Computed values

Neutral V_{S} (site 1 of 2) in Cd6S4SeTe (R3) (24-atom supercell, referenced to the pure elements) was studied in PET-OMat-S+D3(BJ) (machine-learned potential), where its defect formation enthalpy ΔHf equals 2.7 eV.
Within r2SCAN+SOC, neutral V_{Ir} in intermetallic SrCa2Ir (Cmcm) (24-atom supercell, referenced to the pure elements) (remark: doubtful: it includes the strain energy of another functional's geometry) is found to have a defect formation enthalpy ΔHf of 1.1 eV.
Within r2SCAN, a neutral H vacancy in HC2N3 (Cmc21) (48-atom cell, from the pure elements) is found to have a defect formation enthalpy ΔHf of 2.2 eV.
Within vdW-DF3-opt1, neutral V_{Mo} (site 1 of 4) in intermetallic TaMo15 (Pm-3m) (in the tantalum-rich limit, using a cell of 32 atoms) (remark: doubtful: it includes the strain energy of another functional's geometry) is found to have a defect formation enthalpy ΔHf of 3.4 eV.
Neutral Hf_{Pt} in intermetallic Hf5Pt3 (P63/mcm) (in the platinum-rich limit, using a cell of 32 atoms) was studied in PBEsol, where its defect formation enthalpy ΔHf equals 4.5 eV.
Neutral H_{i} in SrBeAsH (P4/nmm) (32-atom supercell, referenced to the pure elements) was studied in LDA (remark: doubtful: it includes the strain energy of another functional's geometry), where its defect formation enthalpy ΔHf equals 1.2 eV.
Within PBEsol, neutral Te_{S} in a sheet of InGaSTe (36-atom supercell, referenced to the pure elements) is found to have a defect formation enthalpy ΔHf of 0.5 eV.
Neutral V_{Nb} in calcium hafnium niobium nitride (Ca4HfNb3N8) (R-3m) (32-atom supercell, referenced to the pure elements) was studied in r2SCAN, where its defect formation enthalpy ΔHf equals 5.9 eV.